Simulation summary

With RPBE on r²SCAN geometries, we obtain for zirconium substituting for molybdenum in Mo3Si (Pm-3n) (element-rich limits at μi = μi(pure element) or where a vacancy formation energy reaches zero, other compounds neglected) (remark: not checked against measurements) a heat of solution of bulk zirconium at the Mo-rich limit of -0.04 eV and a heat of solution of bulk zirconium at the Si-rich limit of -0.45 eV.
Calculations on indium substituting for osmium in OsAl (Pm-3m) with PBEsol on r²SCAN geometries (remark: not checked against measurements) yield a dissolution energy of In with elemental bulk In and Os as reference states of 1.13 eV.
With RPBE on rescaled r²SCAN geometries, we obtain for P trapped at a vacancy of Ir in IrSi (Pnma) (5-fold Ir-coordinated P, one Si transferred from the Si to the Ir sublattice, relative to the defect-free host, P supplied by PH3 with H2 as by-product, Ir at its elemental chemical potential) (remark: not checked against measurements) an E_sol (no ZPE) of 2.01 eV and a heat of solution with the ZPE correction calculated in r2SCAN of 1.85 eV.
Calculations on osmium substituting for tantalum in TaN (P-6m2) with optB86b-vdW on r²SCAN geometries (remark: not checked against measurements) yield a dissolution energy of Os with elemental bulk Os and Ta as reference states of 4.74 eV.
Calculations on one Y interstitial in porous carbon-doped oxide (SiCOH) with a methyl-to-Si ratio of 2/3 (+2 charge state, Fermi level at the middle of the gap, averaged over supercells using the most stable site in each) with HSE06 on r²SCAN geometries (remark: not checked against measurements; the glass is a bond-switching model) yield an insertion energy relative to an isolated Y atom of -3.48 eV.
With r2SCAN meta-GGA, we obtain for lanthanum substituting for titanium in TiB2 (P6/mmm) (remark: not checked against measurements; may not be converged with the cell's size) a dissolution energy of La with elemental bulk La and Ti as reference states of 7.57 eV.
Calculations on bismuth substituting for molybdenum in Mo3Al (Pm-3n) with RPBE on r²SCAN geometries (remark: not checked against measurements) yield a dissolution energy of Bi with elemental bulk Bi and Mo as reference states of 3.99 eV.
Calculations on one Ar atom in amorphous CaMgSi2O6 (at one cell's lowest site, centred 2.65 Å from the nearest atom of the undisturbed glass, closest contact Ar to Ca 2.78 Å) with PBE0-D3(BJ) on r²SCAN+rVV10 geometries (remark: not checked against measurements; a learned potential made the glass) yield a solution energy (relative to the free gas, negative if bound) of 0.76 eV.
Calculations on an extra Mg atom in amorphous W2N (relaxed from the largest voids, mean over sites) with RPBE on r²SCAN geometries (remark: not checked against measurements; a learned potential made the glass; the glass settled further at some sites; an estimate, as the glass settled further at some sites) yield an E_sol vs. bulk Mg of -0.02 eV.
With RPBE on r²SCAN geometries, we obtain for germanium substituting for ruthenium in Ru2Al3 (I4/mmm) (element-rich limits at μi = μi(pure element) or where a vacancy formation energy reaches zero, other compounds neglected) (remark: not checked against measurements) a heat of solution of bulk germanium at the Ru-rich limit of 2.29 eV and a heat of solution of bulk germanium at the Al-rich limit of 0.61 eV.
With PBEsol on r²SCAN geometries, we obtain for Re on Mo's site in MoC (P-6m2) (remark: not checked against measurements) a dissolution energy of Re with elemental bulk Re and Mo as reference states of 0.01 eV.
Calculations on S trapped at a vacancy in Ti (P63/mmc) (S coordination: 10 Ti, incl. E_f(vacancy), S source: S2 gas) with PBEsol on rescaled r²SCAN geometries (remark: not checked against measurements) yield an E_sol (no ZPE) of -2.23 eV and a heat of solution with the ZPE correction calculated in r2SCAN of -2.21 eV.
Calculations on Pt on N's site in WN (Pm-3m) (rich limits set by the pure elements or spontaneous vacancies, ignoring other compounds) with PBEsol on r²SCAN geometries (remark: not checked against measurements) yield a heat of solution of bulk platinum at the W-rich limit of 3.20 eV and a heat of solution of bulk platinum at the N-rich limit of 4.29 eV.
Calculations on an extra Al atom in amorphous Ta40W35Si25 (relaxed from the largest voids, mean over sites) with r2SCAN meta-GGA (remark: not checked against measurements; a learned potential made the glass; an estimate, as the glass settled further at some sites; the glass settled further at some sites) yield an E_sol vs. bulk Al of 0.60 eV.
With rev-vdW-DF2 on r²SCAN+rVV10 geometries, we obtain for one Ar atom in amorphous Ga2O3 (at one cell's lowest site, centred 1.28 Å from the nearest atom of the undisturbed glass, closest contact Ar to O 2.69 Å) (remark: not checked against measurements; a learned potential made the glass; bonds of the glass change) a solution energy (relative to the free gas, negative if bound) of 0.77 eV.
Calculations on rhodium substituting for carbon in HfC (Fm-3m) (element-rich limits at μi = μi(pure element) or where a vacancy formation energy reaches zero, other compounds neglected) with RPBE on r²SCAN geometries (remark: not checked against measurements) yield a heat of solution of bulk rhodium at the Hf-rich limit of 3.55 eV and a heat of solution of bulk rhodium at the C-rich limit of 4.67 eV.
Calculations on lanthanum substituting for hafnium in HfB2 (P6/mmm) (element-rich limits at μi = μi(pure element) or where a vacancy formation energy reaches zero, other compounds neglected) with PBEsol on r²SCAN geometries (remark: not checked against measurements; may not be converged with the cell's size) yield a heat of solution of bulk lanthanum at the Hf-rich limit of 4.62 eV and a heat of solution of bulk lanthanum at the B-rich limit of 1.39 eV.
With PBEsol on r²SCAN geometries, we obtain for vanadium at a substitutional site in Hf (P63/mmc) (remark: not checked against measurements) an E_sol(V) vs. bulk V of 1.08 eV.
With r2SCAN meta-GGA, we obtain for interstitial La in amorphous TiB2 (inserted into the largest voids, then relaxed, average over sites) (remark: not checked against measurements; a learned potential made the glass; the glass settled further at some sites) an E_sol vs. bulk La of 0.63 eV.
Calculations on niobium substituting for tantalum in Ta2C (P-3m1) with PBEsol on r²SCAN geometries (remark: not checked against measurements) yield a dissolution energy of Nb with elemental bulk Nb and Ta as reference states of 0.17 eV.
Calculations on an interstitial platinum atom in NbSi2 (P6222) with optB86b-vdW on r²SCAN geometries (remark: not checked against measurements) yield an E_sol(Pt) vs. bulk Pt of 2.22 eV.
With RPBE on r²SCAN geometries, we obtain for antimony substituting for titanium in Ti2AlC (P63/mmc) (remark: not checked against measurements) a dissolution energy of Sb with elemental bulk Sb and Ti as reference states of 4.14 eV.
Calculations on titanium substituting for rhodium in RhAl (Pm-3m) with optB86b-vdW on r²SCAN geometries (remark: not checked against measurements) yield a dissolution energy of Ti with elemental bulk Ti and Rh as reference states of 2.25 eV.
With PBE0-D3(BJ) on r²SCAN+rVV10 geometries, we obtain for one Ar atom in amorphous-phase TiSi2O6 (at the minimum-energy site of one simulation cell, centre 2.72 Å from the closest atom of the guest-free glass, closest contact Ar···O = 2.95 Å) (remark: not checked against measurements; a learned potential made the glass; bonds of the glass change; counted from a lower form of the glass) a solution energy (relative to the free gas, negative if bound) of 0.04 eV.
Calculations on interstitial Au in amorphous Al2O3 (-1 charge state, Fermi level at the middle of the gap, averaged over supercells using the most stable site in each) with DD-PBE0 on r²SCAN geometries (remark: not checked against measurements; a learned potential made the glass) yield an insertion energy relative to an isolated Au atom of 0.67 eV.
With r2SCAN meta-GGA, we obtain for interstitial Ti in amorphous HfSiO4 (+4 charge state, Fermi level at the middle of the gap, averaged over supercells using the most stable site in each) (remark: not checked against measurements; a learned potential made the glass) an E_sol vs. bulk Ti of -1.32 eV and an insertion energy relative to an isolated Ti atom of -5.97 eV.
Calculations on lithium substituting for molybdenum in Mo2C (Pbcn) with PBEsol on r²SCAN geometries (remark: not checked against measurements) yield a dissolution energy of Li with elemental bulk Li and Mo as reference states of 0.91 eV.
With optB86b-vdW on r²SCAN geometries, we obtain for zirconium substituting for niobium in NbAl3 (I4/mmm) (remark: not checked against measurements) a dissolution energy of Zr with elemental bulk Zr and Nb as reference states of -0.04 eV.
With RPBE on r²SCAN geometries, we obtain for interstitial Si in amorphous Pd80Si20 (inserted into the largest voids, then relaxed, average over sites) (remark: not checked against measurements; a learned potential made the glass) an E_sol vs. bulk Si of -1.06 eV.
Calculations on an interstitial platinum atom in Nb4N3 (I4/mmm) with optB86b-vdW on r²SCAN geometries (remark: not checked against measurements) yield an E_sol(Pt) vs. bulk Pt of 3.77 eV.
Calculations on interstitial Au in amorphous MoN (inserted into the largest voids, then relaxed, average over sites) with RPBE on r²SCAN geometries (remark: not checked against measurements; a learned potential made the glass) yield an E_sol vs. bulk Au of 1.92 eV.
Calculations on In on Ti's site in TiN (Fm-3m) (rich limits set by the pure elements or spontaneous vacancies, ignoring other compounds) with RPBE on r²SCAN geometries (remark: not checked against measurements) yield a heat of solution of bulk indium at the Ti-rich limit of 4.98 eV and a heat of solution of bulk indium at the N-rich limit of 3.22 eV.